First-principles data

Within MACE-MPA-0 (machine-learned potential), ZnCa₄Se₅ (R3̄m) is found to have a bulk modulus of 50 GPa. Within vdW-DF2, NiW (Pmma) is found to have a density of states within about 0.2 eV of the Fermi level of 0.902 states/eV per atom and a mean Fermi velocity of 3.274 10⁵ m/s.